DFT results

We ran rev-vdW-DF2 on Si$_2$C$_3$ [#160] and found that its calculated electronic band gap is 0.00 eV. We ran PBE+U on CdFeF5 [P21/c] and found that its V/N is 14.6 Å³/atom.